DFT results

[sX-LDA] monoclinic ordered BiSbS0.5Te2.5 (P2/m), free-standing 2D crystal, 1 monolayer: theoretical electronic band gap = 0.85 eV
[HSE06] tetragonal AgHg2AlS4 (I-42m), (100) slab, 5.8 Å thick film: theoretical electronic band gap = 3.08 eV
[HSE06] tetragonal Zn3SSe2 (I-4m2), (100) slab, 3.9 Å thick film: theoretical electronic band gap = 3.48 eV
[PBEsol+DMFT] MoVC2 (P-3m1), (10-10) surface, 5.0 Å film: theoretical electronic band gap = 0.00 eV
[r2SCAN+D3(BJ)] orthorhombic ordered Mo0.5W0.5Te2 (Pmn21): theoretical electronic band gap = 0.00 eV
[HSE06] orthorhombic Cs2LiSb (Cmcm), (010) slab, 13.1 Å thick film: theoretical electronic band gap = 0.38 eV
[MS-PBEl] orthorhombic ScWO4 (Cmmm), (010) slab, 13.9 Å thick film: theoretical electronic band gap = 0.00 eV
[HISS] hexagonal Mg2NiSi (P63/mmc), (11-20) slab, 6.1 Å thick film: theoretical electronic band gap = 0.00 eV
[HSE06] tetragonal Li2TlAsS4 (I-42m): theoretical electronic band gap = 2.29 eV
[GGA-PBEsol] trigonal Cu2Al3 (P-3m1), (11-20) slab, 4.1 Å thick film: theoretical electronic band gap = 0.00 eV
[HSE06] TiNbVIr (F-43m), (110) surface, 6.5 Å film: theoretical electronic band gap = 0.00 eV
[HSE06] tetragonal Tl2PtCl4Br2 (I4/mmm), (101) slab, 11.4 Å thick film: theoretical electronic band gap = 2.69 eV